DFT results

| Formula | Symmetry | System | Method | Remark | Result |
|---|---|---|---|---|---|
| amorphous 3:1:1 indium-gallium-zinc oxide | - | In atom (bonded to 6 O at 2.06 to 2.35 Å), pristine, quenched model 2 | LAK on r2SCAN geometries | such values missed their lab check, which had only other elements; a learned potential made the glass | nuclear quadrupole interaction constant C_Q(¹¹⁵In) -257 MHz |
| dissociation of adsorbed N₂H₄ into 2 adsorbed NH₂ on Mo(110) at a F precoverage of 7.1 nm⁻² | - | lateral cell area: 1.12 nm² | rev-vdW-DF2 | the layer rearranges into a higher form than its reference, and a lower one may exist | N···N distance in the TS, breaking bond 1.83 angstrom; magnitude of the imaginary frequency at the transition state in the rigid-slab approximation 509 cm^-1; Q_ads^TS (Bader, net) -0.13 e; zero-point energy contribution to the forward activation barrier -0.13 eV |
| cubic Y2O3 | Ia-3 | interstitial Ta | DD-RSH-CAM | a lower state may be missing; spin-orbit coupling matters here, and is left out; less sure for a partly filled d or f shell; the host's gap may be too wide; this method missed its lab check | acceptor ionization energy (-1/0) 6.23 eV; trap depth Ec − Et (-1/0) 0.85 eV |
| AlN(101̄0) slab with a single H adsorbed on every top-layer N and a single NH₂ on every top-layer Al | - | band of the symmetric Si-C stretch of CH3 bonded to Si (mixed with the wag of NH2 bonded to Al; one mode per cell) at the reacting site after the step N-H* + SiMe3(NMe2) → N-SiMe3* + HNMe2, A_cell = 0.9 nm² | GGA-PBEsol | the product may have lower forms; less sure, as it couples to atoms that were held | harmonic vibrational frequency 627 cm^-1 |